{"formula": "thermal ALD of Pt on Pt(111) from Pt(CH3)2(CO)2, then NH3", "case": "doses: 10 Pa for 2 s then 100 Pa for 10 s, with 5 s purges", "xc": "a mean-field microkinetic model on r2SCAN+rVV10//rev-vdW-DF2 (worse than guessing on published processes)", "remark": "this model missed its lab check; the model has no sink for the precursor's carbon, so any that stays limits growth; saturation is unsure, as dense layers rebuild the surface; self-limited growth", "net Pt GPC at 300 °C [atoms/nm²]": 8.0, "net Pt GPC at 400 °C [atoms/nm²]": 8.0}